Si–O bond cleavage in Si(OH)2F-OSi(OH)3 (a cluster model of SiO2) by H3PO4 in aqueous solution, 3 further explicit waters, etchant at 1 mol/L, associative path | ωB97M-V/C-PCM//B3LYP-D4 (remark: this method missed its lab check) | product-complex free energy at 25 °C, referenced to the free reactants 31.2 kJ/mol
Si–Si bond rupture in aqueous medium with F⁻ as the etching species (silicon represented by the cluster SiH2(SiH3)–SiH3), 4 further explicit waters, etchant at 1 mol/L, associative path | ωB97M-V/C-PCM//B3LYP-D4 (remark: this method missed its lab check) | product-complex free energy at 25 °C, referenced to the free reactants -34.4 kJ/mol
aqueous cleavage of the Si-O bond of SiF-O at a corner of the prism Si6O9, on the edge between its two triangles, whose other corners bear H (a cluster model of SiO2) by acid hydrolysis with H3O⁺, 3 further explicit waters, etchant at 1 mol/L, associative path | r²SCAN-D4/SMD//B3LYP-D4 (remark: this method missed its lab check; probably too high, as the hydronium must stay beside the bond) | product-complex free energy at 25 °C, referenced to the free reactants 32.8 kJ/mol
the aqueous oxidation of the Si-Si bond of SiF3-SiH2F (a cluster model of silicon) by HO2⁻, 3 further explicit waters, etchant at 1 mol/L, multistep oxidation | r²SCAN-D4/SMD//B3LYP-D4 (remark: this method missed its lab check) | product-complex free energy at 25 °C, referenced to the free reactants -643.4 kJ/mol
Al–N bond cleavage in Al(OH)2(H2O)-NHAl(OH)2(H2O) (AlN cluster model) by HF2⁻ and NH4⁺ in aqueous solution, 3 further explicit waters, etchant at 1 mol/L, its parts already together, a path on which the metal first binds the new group | ωB97M-V/SMD//B3LYP-D4 (remark: this method missed its lab check; includes the metal's uptake of water; the metal may hold too few waters; forms with a further bridge, which can be much lower, were left out) | product-complex free energy at 25 °C, referenced to the free reactants -121.2 kJ/mol
Si–O bond cleavage in SiF3-OSi(OH)F2 (a cluster model of SiO2) by HF in aqueous solution, 3 further explicit waters, etchant at 1 mol/L, associative path | r²SCAN-D4/SMD//B3LYP-D4 (remark: this method missed its lab check) | product-complex free energy at 25 °C, referenced to the free reactants -3.0 kJ/mol
the aqueous cleavage of the Si-O bond of Si(OSiH3)F2-OSiH3 (a cluster model of SiO2) by H3PO4 with H3O⁺, 3 further explicit waters, etchant at 1 mol/L, its parts already together, associative path | ωB97M-V/SMD//B3LYP-D4 (remark: this method missed its lab check) | product-complex free energy at 25 °C, referenced to the free reactants 48.7 kJ/mol
aqueous cleavage of the Si-O bond of Si(OH)3-OSO2OH (a cluster model of SiO2 in sulfuric acid) by HO2⁻ (keeping its O-O bond), 3 further explicit waters, etchant at 1 mol/L, associative path | r²SCAN-D4/SMD//B3LYP-D4 (remark: this method missed its lab check) | product-complex free energy at 25 °C, referenced to the free reactants -125.4 kJ/mol